- Pt₂Ge₂TeSe (space group #4), ε_[010] = -1%, uniaxial: DFT (r2SCAN) energy relative to the unstrained cell 1.487 meV/atom, uniaxial stress, positive in tension -2.341 GPa